Computed values

We ran PBEsol on Mo4N3 (C2/m) and found that its energy of formation is -0.46 eV per atom.
When C6Cl3F3 (C2/c) is calculated with LDA (remark: doubtful: it includes the strain energy of another functional's geometry), the energy of formation is -0.51 eV per atom.
When Au3Ag4Cu2Bi3 (P3m1) is calculated with HSE06, the energy of formation is 0.17 eV per atom.
When PbZn4S3Te2 (I4/mmm) is calculated with MACE-MPA-0 (machine-learned potential), the energy of formation is -0.30 eV per atom.